DFT results

Formula; Space group; Theory; Remark; Formation energy [eV per atom]
hexagonal ZrNiSb; P63mc; HSE06; doubtful: it includes the strain energy of another functional's geometry; -0.76
tetragonal Ta2SiP; P4mm; r²SCAN; -; -0.47